Computed values

crystal & space group & system & experiment & functional & remark & result \\
\hline
ScMgTlCl6 & P312, no. 149 & - & - & GGA-PBEsol & - & calculated energy gap 3.32 eV \\
PdV2 & P4/nmm, no. 129 & - & - & HSE & - & B_0 196 GPa \\
AlGa2BP4 & Amm2, no. 38 & - & - & GGA-PBEsol & - & average volume per atom 17.9 Å³/atom \\
SrSnS2 & R-3m & - & - & GGA-PBEsol & - & B_0 57 GPa \\
CsMgBr3 & P63/mmc & on the lattice of CsMgI3 & - & GGA-PBEsol & without LO-TO splitting & highest-frequency Γ mode without LO–TO splitting 283 1/cm \\
MnNb3 & Cmmm, no. 65 & - & - & GGA-PBEsol & without LO-TO splitting & highest-frequency Γ mode without LO–TO splitting 245 1/cm \\
GaHgCuTe3 & Cm, no. 8 & - & - & r²SCAN & - & frequency of the lowest Γ-point optical mode (negative values denote imaginary frequencies) 29.06 1/cm; directionally averaged lattice thermal conductivity κ_L at 300 K 2.353 W/(m·K); mean κ_lat of the monoisotopic crystal at T = 300 K 2.368 W/(m·K) \\
InPdPtSc & F-43m, no. 216 & - & - & r²SCAN & - & enthalpy of formation -0.99 eV atom⁻¹ \\
Sn4NiCo & R-3m, no. 166 & - & - & PET-OMat-S (machine-learned potential) & - & frequency of the lowest Γ-point optical mode (negative values denote imaginary frequencies) 70.97 1/cm \\
Mg3Se2Te & Imm2 & - & - & HSE & - & polycrystalline shear wave velocity 2.154 km s⁻¹; Debye characteristic temperature from elastic data 235.3 K \\
V3HfCo4 & Im-3m, no. 229 & - & - & HSE & - & average DOS within approximately ±0.4 eV of the Fermi level 0.308 states/eV per atom; spin polarization around the Fermi energy 29.66 %; arithmetic mean of the Voigt and Reuss shear moduli 99.28 GPa; isotropic Young's modulus in the Voigt–Reuss–Hill (VRH) scheme 246.6 GPa; largest normal-mode wavenumber at the simulation cell's Brillouin-zone center 269.8 1/cm; maximum local spin moment 1.695 μ_B \\
Hg2SSe & I41/amd & at 2 GPa & - & r²SCAN & - & lattice parameter a 5.592 Å; c-axis lattice parameter 11.13 Å; crystal density 9.779 g/cm3; average nearest-neighbor distance 2.730 Å; mean Hg-site bond distance (CN = 6) 2.792 Å \\
AlAu2 & Fm-3m, no. 225 & - & - & BLYP & - & average DOS within approximately ±0.2 eV of the Fermi level 0.370 states/eV per atom; Fermi velocity averaged over the Fermi surface 11.98 10⁵ m/s \\
Au3Sr2Ge & R-3m, no. 166 & (0001) in-plane biaxial strain of -1.5% & - & HISS & - & calculated energy gap 0.00 eV \\
B6P2AsSb3 & P3m1, no. 156 & - & - & TASK & - & electron effective mass m* 0.38 m₀ \\
NdNaSe2 & R-3m, no. 166 & - & a = 4.25, c = 20.82 Å (α-NaFeO2 type, hexagonal axes) & GGA-PBEsol & - & lattice parameter a 4.215 Å; c-axis lattice parameter 20.48 Å; crystal density 5.141 g/cm3; average nearest-neighbor distance 2.941 Å \\
Ca3Sn2O7 & Cmmm & - & - & HSE & - & calculated energy gap 3.55 eV \\
AlInBaGe2 & P3m1, no. 156 & - & - & r²SCAN & - & enthalpy of formation -0.43 eV atom⁻¹ \\
GaZn2Ag & R3m, no. 160 & - & - & LDA & - & average volume per atom 15.1 Å³/atom \\
Al5P4As & R3m, no. 160 & - & - & r²SCAN & without LO-TO splitting & highest-frequency Γ mode without LO–TO splitting 477 1/cm \\
Be2PN3 & Cmc2_1, no. 36 & pressure: 10 GPa & - & r²SCAN+D3(BJ) & - & average volume per atom 7.4 Å³/atom \\
P2Se & P2_1/m, no. 11 & (001) in-plane biaxial strain of -1.5% & - & r²SCAN+D3(BJ) & - & calculated energy gap 0.28 eV \\
Cu2BaGeS3Se & P1, no. 1 & (100) in-plane biaxial strain of +2% & - & vdW-DF-cx & - & calculated energy gap 1.10 eV \\
NaCl-type InTe & - & uniaxial ε_[111] = -3%, ε_⊥ = 0 & - & N12 & - & frequency of the lowest Γ-point optical mode (negative values denote imaginary frequencies) 81.18 1/cm \\
Zn2Rb2OSe2 & C2/m, no. 12 & uniaxial ε_[100] = +2%, ε_⊥ = 0 & - & PBEsol+D3(BJ)+U & - & calculated direct gap E_g,dir 1.866 eV \\
TaLi5O5 & C2/m, no. 12 & - & - & r²SCAN & - & average volume per atom 9.7 Å³/atom \\
CoMg4 & I4/m, no. 87 & - & - & SevenNet-l3i5 (machine-learned potential) & - & arithmetic mean of the Voigt and Reuss shear moduli 13.27 GPa; isotropic Young's modulus in the Voigt–Reuss–Hill (VRH) scheme 35.95 GPa; second-order elastic constant C11 50.94 GPa; second-order elastic constant C12 28.55 GPa; second-order elastic constant C13 37.67 GPa; second-order elastic constant C33 78.23 GPa \\
TiNbAu & P4/nmm & +2.4% uniaxial strain along [100], other dimensions held & - & r²SCAN & without LO-TO splitting & highest-frequency Γ mode without LO–TO splitting 236 1/cm \\
HgCu2SiS4 & I-42m, no. 121 & - & - & HSE & - & calculated direct gap E_g,dir 1.564 eV \\
NiFe7N2 & I4/mmm, no. 139 & - & - & r²SCAN & without LO-TO splitting & highest-frequency Γ mode without LO–TO splitting 743 1/cm \\
Ga5InAs6 & P31m, no. 157 & ε_[11-20] = -1.5%, uniaxial & - & HSE & - & mean strain normal to the load axis 0.339 % \\
Mo4W3Ta & Pmmm, no. 47 & (100) in-plane biaxial strain of -0.75% & - & PET-OMat-S (machine-learned potential) & - & average volume per atom 16.0 Å³/atom \\